a-InGaZnO (In:Ga:Zn = 4:1:1), Ga atom (bonded to 4 O at 1.81 to 1.89 Å), quenched structure 2, no defects / LAK on r²SCAN geometries (remark: such values missed their lab check; a learned potential made the glass) / quadrupole coupling C_Q of ⁷¹Ga -12.9 MHz
Si0.5Ge0.5(100)-2×1 capped with one H per dimer atom, etch step Cl2(g) → Cl (on a further Si) + Cl (on a further Si), with the surface's Ge-Si and Ge-Si parted (the first reaction of Cl2 near the Ge-Ge back bond of (*Ge)2(*SiH)GeH), surface unit cell of 1.22 nm² / rev-vdW-DF2//r²SCAN+rVV10 (remark: not checked against measurements; its electronic state is in doubt; one random arrangement of the alloy; the path was followed in a higher electronic state) / reaction energy (from the separated reactants to the product) -1.33 eV
amorphous SiO2 with 4.1 OH per 100 Å² of surface, bis(ethylcyclopentadienyl)ruthenium adsorbed on a full inhibitor layer of trimethoxy(phenyl)silane (bound by SiPh(OMe)3 + H* → SiC8H11O2* + CH4O; 2.1 per nm²), less one molecule per cell,, 1.45 nm² surface unit cell / HSE06-D3(BJ)//r²SCAN+rVV10 (remark: not checked against measurements; one patch of a glass that a learned potential made; the reference layer relaxed to a lower form; the slab has a lower form) / molecular adsorption energy (negative if bound) -1.05 eV
atomic H adsorbed on Rh(111) precovered with 4.0 CH per nm², 1.01 nm² cell / optB88-vdW//rev-vdW-DF2 (remark: the same calculation in rev-vdW-DF2 missed its lab check on clean surfaces) / formation energy (against H2(g)) -0.41 eV / change in adsorption energy from the clean surface (positive if weaker) 0.05 eV
diamond cubic silicon, Al_Si–O_i, energetically preferred configuration in each charge state / HSE06 / lowest principal value of the elastic dipole (positive if it expands the crystal) (charge +1, Fermi level at the valence band top) -9.3 eV / middle principal value of the elastic dipole (positive if it expands the crystal) (charge +1, Fermi level at the valence band top) 11.3 eV / highest principal value of the elastic dipole (positive if it expands the crystal) (charge +1, Fermi level at the valence band top) 13.8 eV
an isolated pair of neutral Ar and Y atoms, lowest electronic state found, relative to the separate atoms / scalar-relativistic PBE0 (remark: not checked against measurements) / interaction energy (2 Å apart) 3.745 eV / interaction energy (2.2 Å apart) 1.836 eV / interaction energy (2.4 Å apart) 0.927 eV / interaction energy (2.6 Å apart) 0.506 eV / interaction energy (2.8 Å apart) 0.304 eV / interaction energy (3 Å apart) 0.194 eV
gas-phase bond cleavage in CoHCl⁻ yielding CoCl + H⁻ / ωB97M-V//ωB97X-D3(BJ) (remark: not checked against measurements) / dissociation energy at 0 K 3.93 eV
amorphous In-Zn oxide (In:Zn = 1:3), O atom (of a hydroxyl; neighbours Zn at 1.94 Å (which has 4 O), Zn at 1.97 Å (4 O), Zn at 2.09 Å (4 O); H at 1.015 Å; 1.02 Å from the defect) at interstitial H (charge +1; as a hydroxyl; nearest metals Zn at 2.4 Å, Zn at 2.5 Å, Zn at 2.5 Å, Zn at 2.5 Å and In at 2.6 Å) / LAK with a full core hole on r²SCAN geometries (remark: such values missed their lab check; a learned potential made the glass) / shift of the onset of the O K-edge absorption (relative to the same atom without the defect) 1.91 eV / shift of the centroid of the O K-edge absorption (relative to the same atom without the defect) 1.23 eV
acetic acid adsorbed on aminated monoclinic HfO2(001), with 3.8 bridging NH2 and 3.8 bridging OH per nm², coverage 0.95 × 10¹⁴ cm⁻², molecular state / HSE06-D3//r²SCAN+rVV10 (remark: not checked against measurements; the surface is metastable, as it has a lower form; at best metastable, as a reacted form is lower in r2SCAN+rVV10; a bond of the surface opens) / adsorption energy (negative if bound) -1.16 eV
the gas-phase dissociation Ru(iPrCp)2 → Ru(iPrCp) + iPrCp / r²SCAN-D4//ωB97X-D3(BJ) (remark: not checked against measurements) / bond dissociation energy at 0 K 5.87 eV
thermal ALD process for TaSi2 with Ta(CH3)3Cl2 as the first precursor and SiH3CH3 as the second reactant on Si-terminated TaSi2(10-12), doses: 10 Pa for 2 s then 100 Pa for 10 s, with 5 s purges / a mean-field microkinetic model on rev-vdW-DF2 (worse than guessing on published processes) (remark: this model missed its lab check; the model has no sink for the precursor's carbon, so any that stays limits growth; saturation is unsure, as dense layers rebuild the surface; no growth of TaSi2, with solid SiC favoured; that may be false, as this functional puts deposition too far uphill) / net Si growth per cycle (300 °C) 0.00 atoms/nm² / net Ta growth per cycle (300 °C) 0.00 atoms/nm² / net Si growth per cycle (400 °C) 0.00 atoms/nm² / net Ta growth per cycle (400 °C) 0.00 atoms/nm²
a-Ga-Zn-O (cation ratio Ga:Zn = 2:1), O atom (of a hydroxyl; neighbours Ga at 2.00 Å (which has 3 O), Ga at 2.03 Å (5 O); H at 0.967 Å; 0.97 Å from the defect) at interstitial H (charge -1; as a hydroxyl; nearest metals Ga at 2.5 Å, Ga at 2.5 Å, Zn at 2.6 Å, Zn at 2.7 Å and Ga at 3.1 Å) / HSE06 ΔSCF on r²SCAN geometries (remark: a learned potential made the glass; metals trap two of the electrons, and in HSE06 such forms are almost never as stable as charge +1; includes a lasting rearrangement of the glass; without the cell's charged background, about 0.2 eV higher per unit of positive charge) / core-level O 1s binding-energy shift (relative to its element's mean in the defect-free film) 0.59 eV
the gas-phase dissociative electron attachment e⁻ + SnCl2(OH) → SnCl(OH)⁻ + Cl / r²SCAN-D4//ωB97X-D3(BJ) (remark: not checked against measurements) / thermochemical threshold energy at 0 K 0.83 eV
InGaZnO4 in the amorphous phase, Ga atom (bonded to 4 O at 1.83 to 1.86 Å), quenched structure 5, no defects / HSE06 on r²SCAN geometries (remark: such values missed their lab check; a learned potential made the glass) / quadrupole coupling C_Q of ⁷¹Ga -9.4 MHz
Si3N4(0001) (β phase, starting termination 6.0 F/nm² and 6.0 NH/nm², then N → 3 F at 1.3 sites/nm²), reaction N(surface) + 3 HF(g) → 3 F(surface) + NH3(g), surface unit cell of 1.50 nm² / HSE06//r²SCAN+rVV10 (remark: not checked against measurements; a rebuilt layer, which a real surface needn't reach) / mean reaction energy (from zero up to this coverage) -1.92 eV / mean reaction energy (from 0.7 per nm² up to this coverage) -1.59 eV
iridium (Fm-3m, No. 225), free-standing 1.11 nm thick (111) film, 5 layers of atoms, upper face decorated with ordered hydrogen adatoms at an areal density of 7.8 nm⁻² / PBEsol on rescaled r²SCAN geometries (remark: not checked against measurements) / adsorption energy per H atom (against ½ H2, negative if bound, without zero-point energy) -0.63 eV